Computed values

Calculations on the (100) Cu2Si2Y surface (I4/mmm) (7.9 Å film) with DFT-r2SCAN yield a specific surface energy of 1.78 J m-2.